According to optB88-vdW//r2SCAN+rVV10, (cyclopentadienyl)tris(dimethylamido)zirconium adsorbed on a full inhibitor layer of (dimethylamino)trimethylsilane (bound by SiMe3(NMe2) + H* → SiC3H9* + C2H7N; 2.8 per nm²), less one molecule per cell, on a-SiO$_{2}$ (4.1 OH/nm²) (1.45 nm² cell) (remark: not checked against measurements; one patch of a glass that a learned potential made; the slab has a lower form) has an energy of molecular adsorption, with negative values meaning bound of -1.04 eV.
At the r2SCAN+rVV10 level, RuO4 adsorbed on a full inhibitor layer of benzenethiol (bound by PhSH → C6H5S* + ½ H2; 1.9 per nm²), less one molecule per cell, on bare Ru(0001) (1.57 nm² cell) (remark: not checked against measurements) shows an energy of molecular adsorption, with negative values meaning bound of -4.61 eV.
According to r2SCAN+rVV10, bis(ethylcyclopentadienyl)ruthenium adsorbed on a full inhibitor layer of aniline (bound by aniline → aniline*; 3.3 per nm²), less one molecule per cell, on amorphous HfO$_{2}$ with 6.7 × 10¹⁴ F atoms/cm² (1.19 nm² cell) (remark: not checked against measurements; one patch of a glass that a learned potential made; the slab has a lower form) has an energy of molecular adsorption, with negative values meaning bound of -1.10 eV.
At the r2SCAN+rVV10 level, H2 adsorbed on Cu2O(100) with 5.6 bridging OH per nm² (a model of copper's native oxide), carrying the product of Ru(C6H6)(chd) → C12H13Ru* + H* (by C-H scission, and then H2O leaves to the gas, taking the surface's OH with it) (1.43 nm² cell) (remark: not checked against measurements; the precursor's own reaction is doubtful) shows an energy of molecular adsorption, with negative values meaning bound of -0.10 eV.